Simulation summary

rigid-ion Morse (force field) gives ZnSnO3 (R3c, no. 161) ((0001)-plane biaxial strain: -1.2%) an E_strained − E_unstrained of 3.378 meV atom⁻¹ and a ⟨σ_∥⟩ (tension positive) of -4.161 GPa.